one Si atom on a suspended, one-atom-thick h-BN sheet with a divacancy, at its landing spot on the sheet
functional: HSE06-D3(BJ) on r2SCAN+rVV10 geometries
computed zone-center energy gap in a periodic sheet of 70 atoms: 3.21 eV

free-standing monolayer 1H-MoS2 with a vacancy of one Mo and all its six S neighbours, in a periodic sheet of 74 atoms
functional: r2SCAN+rVV10
computed gap between the filled and empty levels at Γ: 0.27 eV

one He atom on free-standing monolayer 1H-WS2 with a vacancy of one W and three of its S neighbours (cut from the upper face), in its physisorption well on the way out below
functional: HSE06-D3(BJ) on r2SCAN+rVV10 geometries
remark: the defect has reconstructed, with an atom moved to another site
computed zone-center energy gap in a periodic sheet of 77 atoms: 1.38 eV

lone F atom on freestanding monolayer h-BN hosting a 21.8° tilt boundary of 5–7 rings with homonuclear N–N bonds, site reached on arriving from below, the relaxed defect's two sides being inequivalent and one designated upper
functional: HSE06-D3(BJ) on r2SCAN+rVV10 geometries
remark: the gap may be that of the cell's other boundary
computed zone-center energy gap in a periodic sheet of 96 atoms: 1.85 eV

defect-free freestanding 1H-WSe2 monolayer with one O atom on it, at the penetration transition state
functional: r2SCAN+rVV10
remark: the highest hop lies on one face, not in the crossing
computed zone-center energy gap in a periodic sheet of 81 atoms: 0.94 eV

one Se atom on free-standing monolayer 1H-MoS2 with O in place of one S of the upper face, where it lands from above
functional: HSE06-D3(BJ) on r2SCAN+rVV10 geometries
computed zone-center energy gap in a periodic sheet of 81 atoms: 1.97 eV

one Br atom on suspended 1H-MoS2 monolayer with a closest-spaced top–bottom pair of S vacancies, at its landing spot on the sheet
functional: r2SCAN+rVV10
computed zone-center energy gap in a periodic sheet of 79 atoms: 0.57 eV